r²SCAN ΔSCF on r²SCAN+rVV10 geometries gives an N atom (in C8H21HfN2; bonded to 2 C and Hf; one of 2 alike) of the adsorbed product of the step O-Hf(NEt2)3* → O-HfH(NEt2)2* + EtN=CHMe (earlier: Hf(NEt2)4 binds at O-H and loses NEt2 as HNEt2) on α-cristobalite SiO₂(101) slab with single (Q3) silanols at a coverage of 4.9 nm⁻² (θ = 0.61 nm⁻²) (remark: not checked against measurements; the product may have lower forms) a core-level N 1s binding-energy shift (relative to N bonded to 2 C and Hf in gaseous Hf(NEt2)4) of 0.10 eV and an initial-state part of the N 1s shift (relative to N bonded to 2 C and Hf in gaseous Hf(NEt2)4) of 0.57 eV.
r²SCAN molecular dynamics gives the recoil ejection of O from the surface of initially bare Al(100), then modified (added O: 6.3 per nm²) (kick along the outward normal to the O atom, which has 3 O-Al bonds to the surface and is outermost, 1.27 nm² cell at 0 K, one trajectory after a recoil of 11.14 eV) a magnetic moment within the O's atomic spheres (at 53.33 fs) of 1.24 μB and a magnetic moment within the O's atomic spheres (at 66.39 fs) of 1.30 μB.
DFT-HSE06 gives Hf at the Zr position paired with N at the O position (HfZr–NO) in monoclinic ZrO₂ (No. 14) (charge 0, spin 1/2, on the O site with 3 Zr at a mean 2.09 Å, about C1 symmetry, nucleus: Hf with 6 O at 2.04 to 2.24 Å and 1 N at 2.11 Å, part of the defect, 2.11 Å from the atom with the most spin) (remark: this charge is never the stable one; the isotropic part lacks core polarization) an isotropic ¹⁷⁷Hf hyperfine coupling a of -23.8 MHz and an axial ¹⁷⁷Hf hyperfine coupling b (A∥ = a + 2b) of -0.86 MHz.
HSE06 on r²SCAN geometries predicts that a Zn atom (bonded to 4 O; 3.75 Å from the defect) at an O vacancy (charge +2; the missing O was bonded to 1 In, 1 Ga and 1 Zn; nearest metals Ga at 2.1 Å, Zn at 2.1 Å, In at 2.2 Å, Ga at 3.1 Å and Ga at 3.3 Å) in amorphous In-Ga-Zn oxide (In:Ga:Zn = 3:2:1) (remark: such values missed their lab check; a learned potential made the glass) has a quadrupole coupling C_Q of ⁶⁷Zn of -17.5 MHz.
r²SCAN with semicore states gives an O atom (bonded to 3 Ga at 1.83 to 1.99 Å) in amorphous gallium zinc oxide with an atomic Ga:Zn ratio of 5:1 (pristine, quenched model 6) (remark: such values missed their lab check; a learned potential made the glass) a quadrupole coupling C_Q of ¹⁷O of 5.82 MHz.
LAK ΔSCF on r²SCAN geometries gives a Ti atom (bonded to 3 N at 2.03 to 2.08 Å, 1 O at 2.37 Å and 1 Si at 2.54 Å; bonded to the added Si; in the electrode's outer plane that the polarization points towards) at Si on Hf's site (2.0 Å into the orthorhombic Hf0.5Zr0.5O2 from the electrode's outer plane that the polarization points towards) in a stack of orthorhombic Hf₀.₅Zr₀.₅O₂ capacitor with TiN(111) electrodes and an excess of 5.6 oxygen atoms per nm² (remark: atoms' shifts narrowly missed their lab check; one small model of the interface; the oxide has a head-to-head domain wall; includes a wider rearrangement of the stack; atoms move off their sites) a core-level Ti 2p binding-energy shift (relative to the same atom without the defect) of -0.47 eV.
PBE0-D3(BJ)//ωB97X-D3(BJ) gives the gas-phase ligand exchange MoO2(acac)2 + Zn(C2H5)2 → MoO2(C2H5)(acac) + Zn(C2H5)(acac) (acac: acetylacetonate) (remark: not checked against measurements) a reaction enthalpy at 298 K of -31.3 kJ/mol.
r²SCAN ΔSCF on r²SCAN+rVV10 geometries gives a C atom (in C5H7O2; bonded to H and 2 C) of reacted acetylacetone (enol) (split into C5H7O2 (on La) and H (on O)) on hydroxylated hexagonal La2O3(0001), with 10.0 OH per nm² (coverage 0.83 per nm²) (remark: its lab check passed, but had no case like this; one of several forms of this termination; the surface is metastable, as it has a lower form; other products may be lower; a little less sure, as it converged slowly) a core-level C 1s binding energy (from the vacuum level of the adsorbate-free surface, calibrated to one measured line) of 288.15 eV.
r²SCAN on HSE06 geometries predicts that the vacancy paired with a H interstitial defect (v_Ge–Hᵢ) in Ge (at the measured lattice, charge -2, spin 1/2, about Cs symmetry, nucleus: Ge with 3 Ge at 2.47 to 2.54 Å and 1 H at 2.64 Å, with the most spin, mean of 2 alike) (remark: probably depends on the cell's size; sensitive to the k-mesh; the isotropic part lacks core polarization) has an isotropic ⁷³Ge hyperfine coupling a of -154 MHz and an axial ⁷³Ge hyperfine coupling b (A∥ = a + 2b) of -6.44 MHz.
DD-r²SCAN predicts that Bi on a lattice site paired with Te on a lattice site (BiSi–TeSi) in Si (most stable geometry for each charge state) (remark: the pair may not be bound) has a transition level above valence band (+3/+1) of 0.07 eV, a pressure coefficient of the transition level's height above the valence band (+3/+1) of -7 meV/GPa and a pressure coefficient of the transition level's depth below the conduction band (+3/+1) of -10 meV/GPa.
LAK on r²SCAN geometries gives an O atom (bonded to 3 Ga; 3.14 Å from the defect) at an O vacancy (charge +2; the missing O was bonded to 3 Ga; nearest metals Ga at 1.9 Å, Ga at 2.4 Å, Ga at 2.7 Å, Ga at 3.0 Å and Ga at 3.2 Å) in amorphous Ga2O3 (remark: such values missed their lab check; a learned potential made the glass) a quadrupole coupling C_Q of ¹⁷O of 5.44 MHz.
rev-vdW-DF2 gives Al(C₂H₅)I₂* → AlI₂* + C₂H₅* on the Al/Cu-terminated θ-CuAl₂(101) surface a Al-C distance in the transition state (breaking bond) of 2.12 Å, a magnitude of the transition state's imaginary frequency (rigid slab) of 28 cm-1, a net Bader charge on the adsorbate in the transition state of -0.19 e and a zero-point correction to the forward barrier of -0.03 eV.